Calculated properties

- K3TiV2O8 (C2/m): r²SCAN+U shifted to the HSE06 gap onset of direct absorption at 1 per μm 1.79 eV